{"formula": "tetragonal CdAs₂", "sg": "I4₁22, no. 98", "case": "W_Cd defect, 1-in-8 replacement", "measured": "undoped CdAs2 (I4122): band gap 1.0 eV (approximate value, crystalline)", "xc": "HSE12s", "calculated width of the largest electronic gap close to EF [eV]": 0.208, "calculated energy of the lowest unoccupied state relative to the highest occupied state [eV]": 0.208, "M_tot per cell [Bohr magnetons]": 2, "maximum site-projected spin moment [Bohr magnetons]": 1.348}
{"formula": "Pb2HgF6", "sg": "Immm", "case": "(001) surface, 12.2 Å film", "xc": "HISS+SOC", "conduction band minimum below the vacuum level [eV]": 2.79}